Simulation summary

| crystal | symmetry | case | theory | ionization energy [eV] |
|---|---|---|---|---|
| In3GaSe3S | Pm | sheet, 1 layer | PBE+D3(BJ) | 6.04 |